With PET-OMAD-S (machine-learned potential), we obtain for LiHfRhPb in F-43m a longitudinal sound speed in the polycrystalline material of 3.949 km s⁻¹, a polycrystalline shear wave velocity of 1.998 km s⁻¹ and a Debye temperature from elastic wave velocities of 260.0 K.

With PET-MAD-S 1.6 (machine-learned potential), we obtain for MgYCuGa in F-43m a longitudinal sound speed in the polycrystalline material of 4.207 km s⁻¹, a polycrystalline shear wave velocity of 2.156 km s⁻¹ and a Debye temperature from elastic wave velocities of 268.7 K.

Calculations on Rh₇Al in Fm-3m with PET-OMat-S (machine-learned potential) yield a longitudinal sound speed in the polycrystalline material of 5.929 km s⁻¹, a polycrystalline shear wave velocity of 3.319 km s⁻¹ and a Debye temperature from elastic wave velocities of 456.7 K.

Calculations on AuCuSi in F-43m with SevenNet-l3i5 (machine-learned potential) yield a longitudinal sound speed in the polycrystalline material of 4.181 km s⁻¹, a polycrystalline shear wave velocity of 1.660 km s⁻¹ and a Debye temperature from elastic wave velocities of 221.9 K.

Calculations on KSrRhH6 in F-43m with PET-OMAD-S (machine-learned potential) yield a longitudinal sound speed in the polycrystalline material of 4.087 km s⁻¹, a polycrystalline shear wave velocity of 2.294 km s⁻¹ and a Debye temperature from elastic wave velocities of 327.3 K.

Calculations on TaW2CN2 in Cm with PBEsol yield a longitudinal sound speed in the polycrystalline material of 6.798 km s⁻¹, a polycrystalline shear wave velocity of 4.003 km s⁻¹ and a Debye temperature from elastic wave velocities of 606.8 K.

With PET-OMat-S (machine-learned potential), we obtain for Ba₂LuPO₆ in Fm-3m a longitudinal sound speed in the polycrystalline material of 6.182 km s⁻¹, a polycrystalline shear wave velocity of 3.607 km s⁻¹ and a Debye temperature from elastic wave velocities of 508.1 K.

With HSE06, we obtain for RuRh₂In in Fm-3m (remark: doubtful: the cell is unstable against strain in DFT) a longitudinal sound speed in the polycrystalline material of 5.016 km s⁻¹, a polycrystalline shear wave velocity of 2.531 km s⁻¹ and a Debye temperature from elastic wave velocities of 336.5 K.

Calculations on MgZnCd₂Te₄ in Pm with PBEsol yield a longitudinal sound speed in the polycrystalline material of 3.406 km s⁻¹, a polycrystalline shear wave velocity of 1.668 km s⁻¹ and a Debye temperature from elastic wave velocities of 175.0 K.

With PBEsol, we obtain for lithium nickel dioxide in P2₁/c a longitudinal sound speed in the polycrystalline material of 6.797 km s⁻¹, a polycrystalline shear wave velocity of 3.790 km s⁻¹ and a Debye temperature from elastic wave velocities of 620.2 K.

Calculations on Mo3CP2 in R32 with r2SCAN yield a longitudinal sound speed in the polycrystalline material of 7.686 km s⁻¹, a polycrystalline shear wave velocity of 4.347 km s⁻¹ and a Debye temperature from elastic wave velocities of 610.4 K.

With PBEsol, we obtain for ZnHgWO₄ in Cc a longitudinal sound speed in the polycrystalline material of 3.583 km s⁻¹, a polycrystalline shear wave velocity of 1.936 km s⁻¹ and a Debye temperature from elastic wave velocities of 262.9 K.